Relaxed structures from a DFT study of a free-standing 4.03 nm thick (110) film of OsAl (Pm-3m); 19 atomic layers

They can include metastable forms, forms that only their symmetry keeps from distorting, and reference structures, such as a clean host or a free molecule. Many lattices were held, and may come from another functional.

A film (19 Al and 19 Os atoms), relaxed in PBEsol:
38
Lattice="2.9976 0 0 0 4.2392 0 0 0 53.2" pbc="T T F"
Al 0 0 7.469
Os 1.499 2.12 7.598
Os 1.499 0 9.647
Al 0 2.12 9.676
Al 0 0 11.756
Os 1.499 2.12 11.763
Os 1.499 0 13.874
Al 0 2.12 13.888
Al 0 0 15.996
Os 1.499 2.12 16.005
Os 1.499 0 18.118
Al 0 2.12 18.123
Al 0 0 20.237
Os 1.499 2.12 20.242
Os 1.499 0 22.36
Al 0 2.12 22.36
Al 0 0 24.481
Os 1.499 2.12 24.478
Os 1.499 0 26.6
Al 0 2.12 26.6
Al 0 0 28.719
Os 1.499 2.12 28.722
Os 1.499 0 30.84
Al 0 2.12 30.84
Al 0 0 32.963
Os 1.499 2.12 32.958
Os 1.499 0 35.082
Al 0 2.12 35.077
Al 0 0 37.204
Os 1.499 2.12 37.195
Os 1.499 0 39.326
Al 0 2.12 39.312
Al 0 0 41.444
Os 1.499 2.12 41.437
Al 0 2.12 43.524
Os 1.499 0 43.553
Os 1.499 2.12 45.602
Al 0 0 45.731

A film (19 Al and 19 Os atoms), relaxed in r2SCAN:
38
Lattice="2.9976 0 0 0 4.2392 0 0 0 53.2" pbc="T T F"
Al 0 0 7.513
Os 1.499 2.12 7.557
Al 0 2.12 9.646
Os 1.499 0 9.661
Al 0 0 11.765
Os 1.499 2.12 11.752
Os 1.499 0 13.878
Al 0 2.12 13.882
Al 0 0 15.998
Os 1.499 2.12 16.003
Os 1.499 0 18.118
Al 0 2.12 18.126
Al 0 0 20.236
Os 1.499 2.12 20.245
Os 1.499 0 22.359
Al 0 2.12 22.363
Al 0 0 24.48
Os 1.499 2.12 24.48
Os 1.499 0 26.6
Al 0 2.12 26.6
Al 0 0 28.72
Os 1.499 2.12 28.72
Os 1.499 0 30.841
Al 0 2.12 30.837
Al 0 0 32.964
Os 1.499 2.12 32.955
Os 1.499 0 35.082
Al 0 2.12 35.074
Al 0 0 37.202
Os 1.499 2.12 37.197
Os 1.499 0 39.322
Al 0 2.12 39.318
Al 0 0 41.435
Os 1.499 2.12 41.448
Os 1.499 0 43.539
Al 0 2.12 43.554
Os 1.499 2.12 45.643
Al 0 0 45.687
